compound & system & functional & remark & ground-state q_Bader(Y) [e] & final-state partial charge on Y from Bader analysis, including the charge of the core hole [e] \\
\hline
hydroxylated (111) surface of bixbyite-type Y₂O₃ with a bridging OH coverage of 3.1 nm⁻² & surface Y atom (bonded to 5 O, and to O of the adsorbate; 1.2 Å below the adsorbate-free surface's top heavy atom) beside the adsorbed product of the step OH* + CF3COOH → O2CCF3* + H2O, adsorbed at an areal density of 0.52/nm² & r²SCAN on r²SCAN+rVV10 geometries & the product may have lower forms & 2.22 & 2.53 \\